monoclinic hafnium oxide, Coᵢ defect, overall spin moment 1 μB when the defect charge is +2, 2 μB when it is +1 by HISS (remark: this method missed its lab check) → double donor level (+/2+) above E_v 3.65 eV, double donor level (+/2+) below E_c 2.92 eV
β-silicon carbide, In_C defect by r2SCAN with HSE06 band edges (remark: a charge may not be stable; this method missed its lab check) → acceptor level (−/0) above E_v 2.19 eV, acceptor level (−/0) below E_c 0.03 eV
Te-substitutional As in freestanding ML 2H-MoTe₂ by r2SCAN+rVV10 + SOC (remark: a carrier spreads over the cell; such values missed their lab check) → donor level (0/+) above E_v -0.42 eV, donor level (0/+) below E_c 1.46 eV, vacuum-aligned ε(+1/0) -5.37 eV, acceptor level (−/0) above E_v 0.29 eV, acceptor level (−/0) below E_c 0.74 eV, vacuum-aligned ε(0/-1) -4.65 eV
free-standing BiOCl monolayer with Bi at the Cl site by rev-vdW-DF2 (remark: such values missed their lab check) → acceptor level (−/0) above E_v 1.95 eV, acceptor level (−/0) below E_c 0.80 eV, vacuum-aligned ε(0/-1) -5.71 eV, double acceptor level (2−/−) above E_v 2.21 eV, double acceptor level (2−/−) below E_c 0.55 eV, vacuum-aligned ε(-1/-2) -5.45 eV
cubic indium oxide, Rh_In defect, lowest formation energy configuration for each q by DD-r2SCAN (remark: not checked against measurements) → donor level (0/+) above E_v 1.83 eV, rate of change with pressure of E_T − E_V for the (+1/0) level 0 meV/GPa, shift per unit pressure of the (+1/0) trap depth measured from the conduction band edge, E_C − E_T 35 meV/GPa
O interstitial in amorphous In-Ga-Zn-O (In:Ga:Zn = 2:1:1), at a site where it rests at charge 0 as a peroxide ion, with O bonded to In at 2.19 Å, In at 2.19 Å, and O bonded to Zn at 1.94 Å, Zn at 2.04 Å by DFT-r2SCAN (remark: a learned potential made the glass; not checked against measurements, and a related check on crystals missed; one site in one model) → transition level (2−/0) above E_v 0.45 eV
cubic scandium oxide in #206, B_Sc defect, substitutional on Wyckoff letter d (multiplicity 24), surrounded by 6 oxygen atoms averaging 2.12 Å away by G0W0@r2SCAN + r2SCAN relaxation energies (remark: the carriers may be the host's own; a charge may not be stable; the host's gap may be too narrow; the carriers probably lie mostly on the host's atoms; not converged with the cell's size; not checked against measurements) → transition level (3+/4+) above E_v 0.99 eV
O interstitial in amorphous In-Ga-Zn-O (In:Ga:Zn = 3:1:1), peroxide site, distances for charge 0: r(In–O_a) = 2.11, 2.11 Å, r(Zn–O_b) = 2.06 Å, r(In–O_b) = 2.15 Å by DFT-HSE06 (remark: a learned potential made the glass; not checked against measurements, and a related check on crystals missed; one site in one model) → transition level (2−/0) above E_v 1.42 eV